## CuBSe2 in Pna21, interstitial H
DD-RSH-CAM results
(1−/1+) level relative to the valence band maximum: 0.62 eV
(1−/1+) level's depth below the conduction band minimum: 2.25 eV

## MgO in Fm-3m, Al-on-Mg substitution next to a N-on-O substitution (AlMg–NO)
HSE06 hybrid DFT results
remark: Al_Mg–N_O(+4) may not be converged
(2+/4+) level relative to the valence band maximum: 0.15 eV
(2+/4+) level's depth below the conduction band minimum: 6.39 eV

## Al2AsP in P-4m2
r²SCAN with HSE06 band edges results
p-type doping limit above the VBM: -0.26 eV
n-type doping limit below the CBM: -1.04 eV

## Au(SeO3)Cl in P-1, S-on-O substitution (SO), lattice site 2i, frac. coords [0.09, 0.0, 0.68]
DD-RSH-CAM results
(1+/2+) level relative to the valence band maximum: 0.49 eV
(1+/2+) level's depth below the conduction band minimum: 3.45 eV
(0/1+) level relative to the valence band maximum: 1.05 eV
(0/1+) level's depth below the conduction band minimum: 2.88 eV

## SrAg2NiF6 in P2_1/c, (10-1) slab, terminated by F over F, F and Ag, from the bulk band edges
HSE06 hybrid DFT results
valence band maximum below the vacuum level: 7.1 eV

## CdAl4As4Se in R3m, (11-20) surface, ending in CdAl4As4Se over CdAl4As4Se
r2SCAN meta-GGA results
outward shift δz of outer Al atoms with respect to mid-slab: -0.52 Å
outward shift δz of outer As atoms with respect to mid-slab: 0.17 Å
outward shift δz of outer Cd atoms with respect to mid-slab: -0.21 Å
outward shift δz of outer Se atoms with respect to mid-slab: 0.45 Å

## 2H-WS2 in P63/mmc, Re on W's site next to a vacancy of S
r2SCAN meta-GGA results
(0/1+) level relative to the valence band maximum: -0.01 eV
(1−/0) level relative to the valence band maximum: 0.74 eV

## LaGaOS2 in Pbcm, Mg-on-La substitution (MgLa)
r²SCAN with HSE06 band edges results
(1−/1+) level relative to the valence band maximum: 0.81 eV
(1−/1+) level's depth below the conduction band minimum: 2.23 eV